Calculated properties

Sn4InSe5 [Immm] by r2SCAN+rVV10 → Im ε_inter at ħω = 3 eV 17, Im ε_inter at ħω = 5 eV 4.7
TiRhCuIn [F-43m] by r2SCAN → Im ε_inter at ħω = 3 eV 19, Im ε_inter at ħω = 5 eV 6.8